{"compound": "cubic PtBaSi(110) surface", "space_group": "P2_13, No. 198", "method": "r2SCAN meta-GGA", "surface energy [J/m²]": 0.91}
{"compound": "trigonal Tl6Si2O7(10-10) surface", "space_group": "P-3, No. 147", "method": "r2SCAN meta-GGA", "ionization potential [eV]": 4.43}
{"compound": "orthorhombic Co2CaSi3", "space_group": "Cmcm, No. 63", "method": "isotropic Eliashberg theory in r2SCAN", "superconducting temperature by isotropic Eliashberg theory [K]": 0.0}
{"compound": "Nd4N2Cl3", "space_group": "P-3m1", "method": "vdW-DF3-opt2", "remark": "4f moments left out", "net moment [μB per atom]": 0.00}
{"compound": "monoclinic V3Ca2O8", "space_group": "C2/m, No. 12", "method": "Boltzmann equation in r2SCAN+U", "remark": "without scattering by spins", "ratio of the best direction's lattice thermal conductivity to the worst's at 300 K by the Boltzmann equation in r2SCAN+U": 1.16, "lattice thermal conductivity in its worst direction at 300 K by the Boltzmann equation in r2SCAN+U [W/(m K)]": 5.49, "mean lattice thermal conductivity at 300 K by the Boltzmann equation in r2SCAN+U [W/(m K)]": 5.79}
{"compound": "NiCr2Te4", "space_group": "Fd-3m", "method": "r2SCAN meta-GGA", "largest atomic moment [μB]": 3.11, "magnetisation [T]": 0.34, "size of the spin polarisation at Fermi level [%]": 51, "lead of parallel spins over the best other order [meV per magnetic atom]": 15}
{"compound": "cubic ZnBa", "space_group": "Pm-3m, No. 221", "method": "phonons alone in r2SCAN, at 300 K", "mean free path of electrons at 300 K in r2SCAN [nm]": 5.2}
{"compound": "Zn3MnS4", "space_group": "I-42m", "method": "r2SCAN+U", "energy of formation [eV per atom]": -1.00}
{"compound": "sanmartinite (zinc tungstate)", "system": "(010) facet", "method": "r2SCAN+rVV10", "surface energy [J/m²]": 0.68}
{"compound": "tetragonal ZrHf4C4", "space_group": "I4/m, No. 87", "method": "r2SCAN meta-GGA", "ratio of the second-greatest to the greatest of the three principal plasma energies": 1, "share of sunlight that a flat surface absorbs [%]": 52, "transmittance of daylight through a film 200 nm thick [%]": 0.00, "plasmonic quality −ε1/ε2 at 555 nm": 0.00, "reflectance at 555 nm [%]": 47, "contrast of the reflectance between polarisations at 555 nm [points]": 9}
{"compound": "3C-gallium phosphide", "method": "an optimally tuned hybrid with spin-orbit coupling", "calculated band gap [eV]": 2.32, "experiment": "band gap 2.24 eV (p-type)"}
{"compound": "tetragonal Sc5N4", "space_group": "I4/m, No. 87", "method": "r2SCAN meta-GGA", "density [g/cm³]": 4.04, "energy above competing phases [meV/atom]": 14, "cohesive energy [eV/atom]": 6.31, "states at Fermi level [per eV per atom]": 0.22}